Computed values

* trigonal RbHgRhCl6 (space group #149): r2SCAN+rVV10 E_hull 45 meV atom⁻¹, cohesive energy per atom 2.89 eV atom⁻¹, ρ_calc 3.79 g cm⁻³, formation enthalpy with spin-orbit coupling -1.192 eV atom⁻¹
* Rb3Dy2BiTe6 (space group C2/m): r2SCAN+rVV10 (remark: 4f levels left out) E_hull 3 meV atom⁻¹, ρ_calc 5.79 g cm⁻³